Calculated properties

## Pb3SSeTe (100) (I4mm), 4.4 Å film
HSE06 results
CBM depth below vacuum: 3.3 eV

## PbSi5C6 (P31m), (10-10) surface, 14.4 Å film
r2SCAN results
IP: 6.1 eV

## Ga4PAsSb2 (010) (Cm), 8.3 Å film
PBEsol results
average nearest-neighbor distance ⟨dNN⟩: 2.441 Å
distance between the top and bottom atomic planes of the slab: 7.019 Å
minimum nearest-neighbour distance: 2.324 Å

## TiCoCu2 (Pmmm), (110) surface, 8.7 Å film
revPBE results
remark: doubtful
work function Φ: 4.2 eV

## In6WO12 (R-3)
PBEsol results
calculated energy gap: 1.7 eV

## Heusler TaRu2Al (Fm-3m), (110) surface, 4.3 Å film
PBEsol results
average nearest-neighbor distance ⟨dNN⟩: 2.516 Å
distance between the top and bottom atomic planes of the slab: 2.297 Å
minimum nearest-neighbour distance: 2.479 Å

## Ba2ZrTiO6 (P4/mmm)
LDA results
formation energy from the elements: -3.6 eV atom⁻¹

## Ga3AsSb2 (Cm), Zn substituting for Ga (next to 2 As and 2 Sb), 1 in 15
PBEsol results
energy of substitution: 0.3 eV

## ZnSiN2 (P3m1), neutral N-on-Si antisite, 36-atom cell
PBE results
calculated width of the largest electronic gap close to EF: 1.502 eV
calculated HOMO-LUMO gap: 0.000 eV

## CaZrCo4Si4 (010) (C2/m), 3.8 Å film
r2SCAN results
density of states within about 0.2 eV of the Fermi energy: 0.988 states/eV per atom

## C3Si5 (11-20) (R3m), 4.8 Å film
r2SCAN results
remark: doubtful: it includes the strain energy of another functional's geometry
surface energy γ: 1.5 J/m^2

## BaPbTiSnO6 (F-43m)
LDA results
calculated energy gap: 2.7 eV

## Pd2Au3Ag (C2/m)
r²SCAN+rVV10 results
remark: doubtful: it includes the strain energy of another functional's geometry
formation energy from the elements: -0.1 eV atom⁻¹

## Sc2AlGaO6 (R3)
MACE-MPA-0+D3(BJ) (machine-learned potential) results
bulk modulus B: 183 GPa

## Ga3AlP2As2 (P1), substitutional Cd impurity at the Al site, 1 in 4
PBE results
energy of substitution: 1.6 eV

## β-PdCu, substitutional Co impurity at the Cu site, 1 in 16
PBEsol results
unit-cell edge length a: 2.961 Å
⟨d⟩ from the doped site to its 8 NNs: 2.548 Å
lattice volume change on a per-atom basis: -0.127 %

## Mg3Zn2O5 (I4/mmm)
PBEsol results
unit-cell edge length a: 2.997 Å
lattice constant c: 21.17 Å
mass per unit volume: 4.956 g/cm³
average nearest-neighbor distance ⟨dNN⟩: 2.105 Å
minimum nearest-neighbour distance: 2.094 Å

## Li2HCl (10-10) (R-3m), 5.8 Å film
r2SCAN results
calculated minimum vertical band gap: 4.570 eV

## Cr2ICl2Br3, 2D sheet
PBEsol results
largest local spin magnetic moment μ_spin: 2.823 Bohr magnetons

## Mo3ReS8 (Pmm2), neutral Mo interstitial, 24-atom cell
r²SCAN+D3(BJ)-ATM results
remark: doubtful: the cells may differ in a second way, such as a distortion that only some of them made, so their differences needn't come from the stated change
density of states within about 0.4 eV of the Fermi energy: 0.330 states/eV per atom

## TaCoSb (F-43m)
PBE results
unit-cell edge length a: 5.967 Å
mass per unit volume: 11.31 g/cm³
average nearest-neighbor distance ⟨dNN⟩: 2.584 Å
minimum nearest-neighbour distance: 2.584 Å

## MgSe2 (P63/mmc), Br substituting for Se, 1 in 16
r2SCAN results
density of states within about 0.4 eV of the Fermi energy: 0.198 states/eV per atom

## ScCo6InN2 (P4/mmm), neutral N vacancy defect, 40-atom cell
PBEsol results
average displacement of first-nearest-neighbor atoms away from the defect site: -0.011 Å
maximum host-atom displacement Δr_max: 0.061 Å

## AlB2-type LuSi2
PBE results
formation energy from the elements: -0.4 eV atom⁻¹

## orthorhombic Cu2GeSe3 (010), 17.8 Å film
r2SCAN results
work function Φ: 4.9 eV

## CsCrAsPTe7 (P1)
PW91 results
remark: doubtful: it includes the strain energy of another functional's geometry
excess enthalpy over a mechanical mixture of C2 CsCrP2Te7 and C2 CsCrAs2Te7: 0.433 meV per atom

## Hf2CrN3 (P-3m1), (10-10) surface, 8.2 Å film
RPBE results
work function Φ: 3.2 eV

## Cd3Zn3S5Te (P3m1), neutral S vacancy defect (site 5 of 5), 36-atom cell
HSE03 results
calculated width of the largest electronic gap close to EF: 1.045 eV
calculated HOMO-LUMO gap: 1.045 eV

## Sr (Im-3m), (001) surface, 21.0 Å film
LDA results
remark: doubtful: it includes the strain energy of another functional's geometry
surface energy γ: 0.4 J/m^2

## SnSiO4 (P-42_1m), substitutional In impurity at the Sn site, 1 in 4
r2SCAN results
energy of substitution: 1.9 eV

## NiCu4 (C2/m)
PET-OMat-S (machine-learned potential) results
atomic volume: 12 Å³/atom

## CrB-type CaSi (001), 3.9 Å film
PBEsol results
remark: doubtful: it includes the strain energy of another functional's geometry
surface energy γ: 1.0 J/m^2